Crystal  Symmetry  Functional  Result  measured
MoSeS  P-3m1  r2SCAN+rVV10  density 5.87 g/cm3; energy above the convex hull of competing phases 16 meV per atom; cohesive energy per atom 4.78 eV per atom  -
Al4AsP3  Amm2  r2SCAN+rVV10  density 2.73 g/cm3; energy above the convex hull of competing phases 5 meV per atom; cohesive energy per atom 4.28 eV per atom  -
Mo₂Al₂BiSmO₁₂  P2₁  DFT (r2SCAN)  density 6.44 g/cm3; energy above the convex hull of competing phases 45 meV per atom  -
ZrBe2  P6/mmm  DFT (r2SCAN)  density 4.43 g/cm3; energy above the convex hull of competing phases 23 meV per atom; cohesive energy per atom 4.62 eV per atom; D(E_F) 0.56 per eV per atom  density = 4.429 g/cm³ (X-ray density)
CsFeAl2F9  C2/c  DFT (r2SCAN)  density 4.06 g/cm3; energy above the convex hull of competing phases 7 meV per atom; cohesive energy per atom 5.01 eV per atom  -
PdBi  P63/mmc  DFT (r2SCAN)  density 11.57 g/cm3; energy above the convex hull of competing phases -47 meV per atom; cohesive energy per atom 3.49 eV per atom; D(E_F) 0.42 per eV per atom  density = 11.88 g/cm³ (sobolevskite, X-ray density)
VMnO₄  C2/m  r2SCAN+U  density 3.95 g/cm3; energy above the convex hull of competing phases 18 meV per atom  -
Hg₃Ba₂S₂  P4/nmm  DFT (r2SCAN)  density 7.10 g/cm3; cohesive energy per atom 2.95 eV per atom; D(E_F) 0.11 per eV per atom  -